DFT results

1. La2Pd2Pt4P (lanthanum palladium platinum phosphide) (I4/mmm, tetragonal): DFT (r2SCAN) width of hyperbolic range 0.00 eV, mean interband ε2 from 800 to 2500 nm 35
2. Ba3Ga2Ge2 (barium gallium germanide) (C2/m, monoclinic): DFT (r2SCAN) formation energy -0.60 eV/atom
3. Tl3ZnCl5 (thallium zinc chloride) (I4/mcm, tetragonal): r²SCAN+rVV10 mean electron effective mass 0.73 m_e
4. TiIr2Al8 intermetallic (Immm, orthorhombic): DFT (r2SCAN) volume 15.3 Å³/atom
5. Sr6ZnAl2 intermetallic (Immm, orthorhombic): DFT (r2SCAN) net magnetic moment 0.07 μB/atom
6. NbIr3 intermetallic (P6_3/mmc, hexagonal): DFT (r2SCAN) colour CIELAB (L*) 80, colour CIELAB (a*) -1, colour CIELAB (b*) -3, colour CIELAB (C*) 3
7. CaPdSn (Pnma): DFT (r2SCAN) elastic constant (C11) 104 GPa, elastic constant (C12) 34.1 GPa, elastic constant (C13) 57.1 GPa, elastic constant (C22) 124 GPa, elastic constant (C23) 73.6 GPa, elastic constant (C33) 115 GPa
8. CsCuCdF6 (cesium copper cadmium fluoride) (Imma, orthorhombic): DFT (r2SCAN) theoretical least direct gap 1.29 eV
9. Gd3GaO6 (gadolinium gallium oxide) (Cmc2_1, orthorhombic): DFT (r2SCAN) Curie Weiss temperature -19 K
10. Sc3Pd2Ga7 intermetallic (Cmmm, orthorhombic): DFT (r2SCAN) volume 17.6 Å³/atom
11. Ba5Mg4Ag4 (I4/m): DFT (r2SCAN) states at the Fermi level per eV per atom of its element (Ba 5d) 1.12, states at the Fermi level per eV per atom of its element (Ag 4d) 0.035
12. Mn3RuS6 (manganese ruthenium sulfide) (R-3, rhombohedral): hybrid DFT (HSE06) theoretical band gap 0.00 eV
13. BaAgIn3 intermetallic (I4mm, tetragonal): DFT (r2SCAN) states at the Fermi level 0.40 per eV per atom
14. Rb2TlVCl6 (rubidium thallium vanadium chloride) (P2_1/m, monoclinic): r²SCAN+U+rVV10 theoretical least direct gap 1.62 eV, theoretical band gap with spin-orbit coupling 1.61 eV
15. Cs2MnI5 (cesium manganese iodide) (P4/mmm, tetragonal): r²SCAN+U+rVV10 states at Fermi level with spin-orbit coupling 0.37 per eV per atom
16. ordered Cd0.75Zn0.25Br2 (R-3m, rhombohedral): r²SCAN+rVV10 mean Bader basin volume (Cd) 16.7 Å³, mean Bader basin volume (Zn) 11.7 Å³, mean Bader basin volume (Br) 34.0 Å³
17. HfTaGa6 intermetallic (P4/mmm, tetragonal): DFT (r2SCAN) reflectance (450 nm) 61 %, reflectance (550 nm) 54 %, reflectance (633 nm) 52 %, reflectance (650 nm) 52 %
18. SnMoO2 (tin molybdenum oxide) (P2/c, monoclinic): r²SCAN+U elastic constant (C11) 270 GPa, elastic constant (C12) 97.8 GPa, elastic constant (C13) 98.5 GPa, elastic constant (C22) 155 GPa, elastic constant (C23) 84.6 GPa, elastic constant (C33) 177 GPa
19. ordered Cs0.5K0.5GaI4 (R-3, rhombohedral): r²SCAN+rVV10 electrons per atom (filled shells, Cs 5p) 6.0, band centre from the valence band top (filled shells, Cs 5p) -7.20 eV, electrons per atom (filled shells, K 3p) 6.0, band centre from the valence band top (filled shells, K 3p) -12.80 eV, electrons per atom (filled shells, Ga 4s) 1.1, band centre from the valence band top (filled shells, Ga 4s) -6.62 eV
20. Na2ZrSnSe4 (sodium zirconium tin selenide) (P2/m, monoclinic): r²SCAN+rVV10 states at Fermi level with spin-orbit coupling 0.08 per eV per atom
21. zinc dinitrate (R-3, rhombohedral): hybrid DFT (HSE06) theoretical band gap 5.34 eV
22. La4SbAs2P (P2/m): r²SCAN+rVV10 states at the Fermi level per eV per atom of its element (P 3p) 0.023
23. KLiThTe3 (potassium lithium thorium telluride) (Cmcm, orthorhombic): r²SCAN+rVV10 mean Bader charge (K) 0.82 e, mean Bader charge (Li) 0.87 e, mean Bader charge (Th) 2.05 e, mean Bader charge (Te) -1.25 e
24. Cr3Ti(PO4)6 (P1): hybrid DFT (HSE06) theoretical band gap 1.15 eV